Computed values

At the MGGAC level, ordered Sn3Te0.5Se1.5 (No. 38) shows a DOS near EF (about ±0.2 eV) of 0.343 states/eV per atom.

According to r2SCAN, CdInNiPd (No. 216) has a DOS near EF (about ±0.2 eV) of 0.451 states/eV per atom, a mean Fermi velocity ⟨vF⟩ of 8.044 10⁵ m/s, an intraband plasma frequency ωp (isotropic average) of 7.137 eV and a mean ρ0 × λ over crystal directions of 8.237 10⁻¹⁶ Ω m².